Calculated properties

[HSE] wurtzite ZnO with Co on 25% of the cation sites, stress-free, one quasi-random Zn36Co12O48 cell (remark: not checked against measurements; an electronic state is unsure): longitudinal sound speed along c at open circuit = 6.44 km/s